Calculated properties

Compound  Case  Functional  Remark  Result
formation of cyclo[C(CHCH3)CHCHCHCH]* and H* from adsorbed C5H4Et on Ru(10-11)  -  harmonic transition-state theory on r2SCAN+rVV10//rev-vdW-DF2  the same calculation in rev-vdW-DF2 missed its lab check on barriers  log10 of the forward rate constant in s⁻¹ (200 °C) 13.0; log10 of the forward rate constant in s⁻¹ (300 °C) 13.1; log10 of the forward rate constant in s⁻¹ (400 °C) 13.1; log10 of the backward rate constant in s⁻¹ (300 °C, per site at unit coverages) 5.9
reaction Rh(C2H4)2(acac)* → Rh(C2H4)(acac)* + C2H4* on Rh(111)  acac: acetylacetonate  harmonic transition-state theory on rev-vdW-DF2  this method missed its lab check on barriers; it probably has a faster way to split; DFT didn't follow the whole path  log10 of the forward rate constant in s⁻¹ (200 °C) 9.3; log10 of the forward rate constant in s⁻¹ (300 °C) 10.0; log10 of the forward rate constant in s⁻¹ (400 °C) 10.4; log10 of the backward rate constant in s⁻¹ (300 °C, per site at unit coverages) 6.7; log10 of the reaction probability per collision from the gas (300 °C) 0.0
Al–Cl bond cleavage in adsorbed AlCl on Mo(321), leaving Al* and Cl*  -  harmonic transition-state theory on optB88-vdW//rev-vdW-DF2  the same calculation in rev-vdW-DF2 missed its lab check on barriers  log10 of the forward rate constant in s⁻¹ (200 °C) 11.7; log10 of the forward rate constant in s⁻¹ (300 °C) 11.8; log10 of the forward rate constant in s⁻¹ (400 °C) 11.9; log10 of the backward rate constant in s⁻¹ (300 °C, per site at unit coverages) 7.6; log10 of the reaction probability per collision from the gas (300 °C) 0.0
elementary step SiH3SiH2SiH2* → SiH3SiH2* + SiH2* over the Si termination of hexagonal MoSi2(10-11)  -  harmonic transition-state theory on RPBE//rev-vdW-DF2  a bond is so stretched that an adsorbate may be little more than its pieces; the saddle has no imaginary mode on a rigid slab; a lower path, on which other bonds change too, may exist; the barrier may be far too high, as the path may not begin at the reactant's lowest pose  log10 of the forward rate constant in s⁻¹ (200 °C) 8.5; log10 of the forward rate constant in s⁻¹ (300 °C) 9.4; log10 of the forward rate constant in s⁻¹ (400 °C) 10.0; log10 of the backward rate constant in s⁻¹ (300 °C, per site at unit coverages) 6.2